Calculated properties

Formula & Functional & Remark & Result \\
\hline
ReSi/Si(110) stack, with Pt segregation & r2SCAN meta-GGA & - & interface energy 0.97 J/m² \\
La2Zr2O7(110) with an Au(111) overlayer & r2SCAN+rVV10 & - & shortest distance across 2.20 Å; interface dipole 1.41 eV \\
SnSe2(0001) with a NiSi2(111) overlayer & r2SCAN+rVV10 & - & shortest distance across 2.34 Å; interface dipole -0.55 eV \\
ScPtSb(110) with a Cr3Si(110) overlayer & r2SCAN+rVV10 & - & shortest distance across 2.50 Å; interface dipole 0.86 eV \\
LaB6 on 4H-SiC(0001) & r2SCAN with HSE06 band edges & this method failed its lab check & electron barrier -0.87 eV; hole barrier 4.00 eV \\
NiSi(001) on CaMg2Bi2(10-11) & r2SCAN+rVV10 with HSE06 band edges & this method failed a lab check: a barrier's change between two metals on one substrate & electron barrier 0.56 eV \\
film of Cd3Ru on amorphous ZrO2 & r2SCAN meta-GGA & a learned potential made the glass; this method failed a lab check: effective work function on HfO₂ & effective work function 3.834 eV \\
Be/O-terminated diamond(001) stack & r2SCAN with HSE06 band edges & this method failed its lab check & electron barrier 2.72 eV; hole barrier 2.57 eV \\
film of crystalline W3AlN4 on amorphous Al2O3, interfacial oxygen 2 nm⁻² & r2SCAN with HSE06 band edges & a learned potential made the glass; doubtful & hole barrier 3.382 eV \\
Cmcm YSi(111) on F-43m SiGe(110) & r2SCAN+rVV10 & this method failed a lab check: work of separation & work of separation 2.21 J/m² \\
ScIr2/GaN(000-1) stack & r2SCAN with HSE06 band edges & this method failed its lab check & electron barrier -0.69 eV; hole barrier 3.84 eV \\
Ti2CCl2 contact to 1L-GaSe & r2SCAN+rVV10 with HSE06 band edges & this method failed a lab check: a barrier's change between two contacts, against spectra & electron barrier 1.349 eV; hole barrier 1.639 eV \\
CdSnP2(110)/AlInAs2(100) [zincblende (110)] junction & r2SCAN+rVV10 with dielectric-dependent hybrid r2SCAN band edges & not checked against measurements & valence offset (film less substrate) -0.15 eV; conduction offset (film less substrate) -0.45 eV \\
AlPSb (12.5% Sb)/SiGe (93.75% Ge) interface, (110) orientation, at the in-plane lattice constant of Ge & HSE06+SOC & - & hole barrier from the first layer into the second -1.163 eV; calculated first layer's gap 1.684 eV; calculated second layer's gap 0.740 eV \\
interface between Au(111) and Y2SiO5(001) (X2 oxyorthosilicate type) & r2SCAN+rVV10 with HSE06 band edges & - & electron barrier 4.24 eV \\
AlGaAs2(112) [zincblende (110)]/InGaP2(112) [zincblende (110)] junction, fit 2 & r2SCAN+rVV10 & not checked against measurements & valence offset (film less substrate) 0.10 eV; conduction offset (film less substrate) 0.09 eV \\
CaSi/Si(110) stack & r2SCAN with HSE06 band edges & - & electron barrier 0.53 eV; hole barrier 0.59 eV \\
KNdS2(0001) with a Ti3SiC2(0001) overlayer & r2SCAN+rVV10 & this method failed a lab check: work of separation & work of separation 0.36 J/m² \\
RuO2(101) on Bi2O2Se(112) & r2SCAN+rVV10 with HSE06 band edges & this method failed a lab check: a barrier's change between two metals on one substrate & hole barrier 0.73 eV \\
Gd5Si3/Si(111) stack, with P segregation & r2SCAN meta-GGA & - & interface energy -0.52 J/m² \\
amorphous SiO2/largely crystalline HfO2 with an oxide layer of 50% Gd and 50% P & r2SCAN with HSE06's opening & a learned potential made the glass; 4f levels left out & calculated slab gap 4.900 eV \\
crystalline Zr3WN4 on amorphous ZrO2 & r2SCAN meta-GGA & a learned potential made the glass & work function of the parted electrode 2.684 eV; unrelaxed work of separation 2.685 J/m² \\
Ti3SiC2/CdS(10-10) stack & r2SCAN meta-GGA & - & interface energy -1.55 J/m² \\
BaNiO3(11-20) with a rhombohedral Ga2O3(10-11) overlayer & r2SCAN+rVV10 & - & work of separation 0.99 J/m²; shortest distance across 1.98 Å; interface dipole 1.58 eV \\
interface between Pt3Sn(111) and CaWO4(001) (scheelite type) & r2SCAN+rVV10 & this method failed a lab check: a work of adhesion's change between two substrates & work of separation 0.55 J/m²; work of adhesion (at most twice the metal's surface energy) 0.55 J/m²; contact angle 133 degrees \\
BaAu2P4(111) with a Cu2ZnSiTe4(103) overlayer & r2SCAN+rVV10 & - & work of separation 0.87 J/m²; shortest distance across 2.25 Å; interface dipole 0.71 eV \\
ErPt2/GaN(0001) stack & r2SCAN with HSE06 band edges & this method failed its lab check; 4f levels left out & electron barrier 1.38 eV; hole barrier 1.77 eV \\
ZnTe(110) with a Gd2BiO2(103) overlayer & r2SCAN+rVV10 & - & shortest distance across 2.03 Å; interface dipole -1.15 eV \\
4H-SiC channel with an amorphous Zr0.7La0.3O1.13N0.48 dielectric & dielectric-dependent PBE0 & a learned potential made the glass & calculated insulator gap 3.879 eV \\
orthorhombic BaTiO3(010)/ZrOS(110) junction & r2SCAN+rVV10 with HSE06 band edges & - & valence offset (film less substrate) -1.94 eV; conduction offset (film less substrate) -1.90 eV \\
CoGe2(111) with a CuAl(001) overlayer & r2SCAN+rVV10 & - & work of separation 2.98 J/m²; shortest distance across 2.45 Å; contact potential -0.20 eV \\
film of crystalline Nb3ZrC4 on amorphous ZrO2, interfacial oxygen 7 nm⁻² & r2SCAN meta-GGA & a learned potential made the glass & work function of the parted electrode 5.622 eV \\